Simulation summary

Calculations on CaAu (Cmcm) with r2SCAN yield an upper edge of the occupied d band of -3.92 eV.